Simulation summary

crystal & system & method & remark & result \\
\hline
gaseous InMe3(NH3) & name: amminetrimethylindium & G0W0@ωB97X-D3(BJ)//ωB97X-D3(BJ) & not checked against measurements & binding energy of occupied level 8, counted from the highest, with levels of like energy grouped 22.9 eV; binding energy of occupied level 9, counted from the highest, with levels of like energy grouped 29.1 eV \\
gaseous Al(nBu)Cl2 & name: butyldichloroaluminium & G0W0@ωB97X-D3(BJ)//ωB97X-D3(BJ) & not checked against measurements & binding energy of occupied level 8, counted from the highest, with levels of like energy grouped 14.0 eV; binding energy of occupied level 9, counted from the highest, with levels of like energy grouped 15.0 eV; binding energy of occupied level 10, counted from the highest, with levels of like energy grouped 16.4 eV; binding energy of occupied level 11, counted from the highest, with levels of like energy grouped 19.3 eV; binding energy of occupied level 12, counted from the highest, with levels of like energy grouped 21.5 eV; binding energy of occupied level 13, counted from the highest, with levels of like energy grouped 23.6 eV \\
gaseous ZnMeI & name: iodo(methyl)zinc & G0W0@ωB97X-D3(BJ)//ωB97X-D3(BJ) & not checked against measurements & binding energy of occupied level 8, counted from the highest, with levels of like energy grouped 22.1 eV \\
gaseous ZnMe(NiPr2) & name: (diisopropylamido)(methyl)zinc & G0W0@ωB97X-D3(BJ)//ωB97X-D3(BJ) & not checked against measurements & binding energy of occupied level 8, counted from the highest, with levels of like energy grouped 12.5 eV; binding energy of occupied level 9, counted from the highest, with levels of like energy grouped 13.4 eV; binding energy of occupied level 10, counted from the highest, with levels of like energy grouped 13.7 eV; binding energy of occupied level 11, counted from the highest, with levels of like energy grouped 14.1 eV; binding energy of occupied level 12, counted from the highest, with levels of like energy grouped 14.2 eV; binding energy of occupied level 13, counted from the highest, with levels of like energy grouped 15.1 eV \\
gaseous SbO2Br & name: bromodioxoantimony & G0W0@ωB97X-D3(BJ)//ωB97X-D3(BJ) & not checked against measurements & binding energy of occupied level 8, counted from the highest, with levels of like energy grouped 25.6 eV; binding energy of occupied level 9, counted from the highest, with levels of like energy grouped 28.7 eV; binding energy of occupied level 10, counted from the highest, with levels of like energy grouped 29.4 eV \\
gaseous GaMe2(NC4H8) & name: dimethyl(pyrrolidino)gallium & G0W0@ωB97X-D3(BJ)//ωB97X-D3(BJ) & not checked against measurements & binding energy of occupied level 8, counted from the highest, with levels of like energy grouped 13.8 eV; binding energy of occupied level 9, counted from the highest, with levels of like energy grouped 14.0 eV; binding energy of occupied level 10, counted from the highest, with levels of like energy grouped 14.7 eV; binding energy of occupied level 11, counted from the highest, with levels of like energy grouped 16.0 eV; binding energy of occupied level 12, counted from the highest, with levels of like energy grouped 16.6 eV; binding energy of occupied level 13, counted from the highest, with levels of like energy grouped 18.9 eV \\
gaseous ZnCl2(SMe2) & name: dichloro(dimethyl sulfide)zinc & G0W0@ωB97X-D3(BJ)//ωB97X-D3(BJ) & not checked against measurements & binding energy of occupied level 8, counted from the highest, with levels of like energy grouped 15.6 eV; binding energy of occupied level 9, counted from the highest, with levels of like energy grouped 15.9 eV; binding energy of occupied level 10, counted from the highest, with levels of like energy grouped 16.4 eV; binding energy of occupied level 11, counted from the highest, with levels of like energy grouped 16.6 eV; binding energy of occupied level 12, counted from the highest, with levels of like energy grouped 17.5 eV; binding energy of occupied level 13, counted from the highest, with levels of like energy grouped 21.0 eV \\
gaseous Si(NH2)2 & name: diamidosilicon & G0W0@ωB97X-D3(BJ)//ωB97X-D3(BJ) & not checked against measurements & binding energy of occupied level 8, counted from the highest, with levels of like energy grouped 26.5 eV; binding energy of occupied level 9, counted from the highest, with levels of like energy grouped 27.1 eV \\
gaseous AlCl(OH2) & name: aquachloroaluminium & G0W0@ωB97X-D3(BJ)//ωB97X-D3(BJ) & not checked against measurements & binding energy of occupied level 8, counted from the highest, with levels of like energy grouped 24.0 eV; binding energy of occupied level 9, counted from the highest, with levels of like energy grouped 33.6 eV \\
gaseous InEt2(hmds) & name: (bis(trimethylsilyl)amido)diethylindium (INCA-1) & G0W0@ωB97X-D3(BJ)//ωB97X-D3(BJ) & not checked against measurements & binding energy of occupied level 8, counted from the highest, with levels of like energy grouped 12.3 eV; binding energy of occupied level 9, counted from the highest, with levels of like energy grouped 12.8 eV; binding energy of occupied level 10, counted from the highest, with levels of like energy grouped 13.3 eV; binding energy of occupied level 11, counted from the highest, with levels of like energy grouped 13.5 eV; binding energy of occupied level 12, counted from the highest, with levels of like energy grouped 13.9 eV; binding energy of occupied level 13, counted from the highest, with levels of like energy grouped 14.2 eV \\
gaseous AlEt2Cl & name: chlorodiethylaluminium & G0W0@ωB97X-D3(BJ)//ωB97X-D3(BJ) & not checked against measurements & binding energy of occupied level 8, counted from the highest, with levels of like energy grouped 14.7 eV; binding energy of occupied level 9, counted from the highest, with levels of like energy grouped 15.1 eV; binding energy of occupied level 10, counted from the highest, with levels of like energy grouped 15.2 eV; binding energy of occupied level 11, counted from the highest, with levels of like energy grouped 20.2 eV; binding energy of occupied level 12, counted from the highest, with levels of like energy grouped 23.9 eV; binding energy of occupied level 13, counted from the highest, with levels of like energy grouped 24.5 eV \\
gaseous Mg(OH)(OiPr) & name: hydroxo(isopropoxo)magnesium & G0W0@ωB97X-D3(BJ)//ωB97X-D3(BJ) & not checked against measurements & binding energy of occupied level 8, counted from the highest, with levels of like energy grouped 16.0 eV; binding energy of occupied level 9, counted from the highest, with levels of like energy grouped 16.1 eV; binding energy of occupied level 10, counted from the highest, with levels of like energy grouped 18.9 eV; binding energy of occupied level 11, counted from the highest, with levels of like energy grouped 22.2 eV; binding energy of occupied level 12, counted from the highest, with levels of like energy grouped 24.0 eV; binding energy of occupied level 13, counted from the highest, with levels of like energy grouped 29.4 eV \\